| crystal | space group | functional | energy of formation [eV/atom] |
|---|---|---|---|
| trigonal ZrHf₂S₄Te₂ | P3m1 | optB88-vdW | -1.5 |
| Sn2Ge3Se2Te3 | R3m | PET-OMat-S (machine-learned potential) | -0.2 |
| monoclinic Zr₃Mg₂O₈ | C2/m | SevenNet-0 (machine-learned potential) | -3.0 |
| BeAg2SnTe4 | I-4 | HSE06 hybrid DFT | -0.3 |
| tetragonal ordered In₀.₂₅Ga₀.₇₅N | P4̄m2 | DFT (PBEsol) | -0.4 |
| monoclinic WTaHf₂S₄Se₄ | C2/m | r2SCAN+rVV10 | -1.2 |
| tetragonal ZnNiCo₂N | P4/mmm | HSE06 hybrid DFT | -0.2 |
| orthorhombic Rh₄TiScGe₄ | Cmmm | PET-OMAD-S (machine-learned potential) | -0.6 |